Ruddlesden-Popper strontium orthostannate [#139], (001) biaxial strain, ε = +1.5%; rigid-ion Morse (force field); elastic strain energy: 4.574 meV atom⁻¹; average in-plane stress (tensile positive): 3.141 GPa
BiAgO2 [#166]; SevenNet-l3i5 (machine-learned potential); C44: 7.92 GPa; ν_VRH: 0.410
GaAlSeS [P3m1], +2.4% biaxial strain in the (0001) plane, other dimensions held; PBE+D3(BJ); average nearest-neighbor distance: 2.420 Å; shortest center-to-vertex distance in the Se coordination polyhedron: 2.459 Å; longest Se bond length in the first coordination shell: 2.470 Å
YGa2AlN4 [#6], (001) in-plane biaxial strain of +1.6%, no out-of-plane cell relaxation; PBEsol; average nearest-neighbor distance: 1.962 Å; shortest center-to-vertex distance in the Y coordination polyhedron: 2.154 Å; longest Y bond length in the first coordination shell: 2.302 Å